According to r2SCAN+rVV10, K2MgZrSe4 (P2/m) has a distance between the nearest zirconium and selenium atoms of 2.69 Å, a distance between the nearest magnesium and selenium atoms of 2.74 Å and a distance between the nearest potassium and selenium atoms of 3.19 Å.
At the r²SCAN level, Ti4Ni2P3 (Amm2) shows a Bader partial charge averaged over Ti sites of 1.26 e, a Bader partial charge averaged over Ni sites of -0.22 e and a Bader partial charge averaged over P sites of -1.53 e.